Computed values

ZrPdAuIn in F-43m by r²SCAN -> C11 155 GPa, C12 141 GPa, C44 64.3 GPa
Sn3AsSe2 in I4/mmm by r²SCAN+rVV10 -> C11 107 GPa, C12 65.9 GPa, C13 14.8 GPa, C33 119 GPa, C44 14.6 GPa, C66 59.1 GPa
CsBeH₃ in C2/m by r²SCAN -> C46 -2.1 GPa
Ca₃PbI₈ in R-3m by r²SCAN+rVV10 -> C11 30.3 GPa, C12 9.8 GPa, C13 7.9 GPa, C33 18.6 GPa, C44 5.3 GPa, C14 0.4 GPa